DFT results

r²SCAN+rVV10 predicts that YbCs2Br2F2 (I4/mmm, tetragonal) has an Yb–F nearest-neighbor distance of 2.39 Å, an Yb–Br nearest-neighbor distance of 2.89 Å and a Cs–F nearest-neighbor distance of 3.21 Å.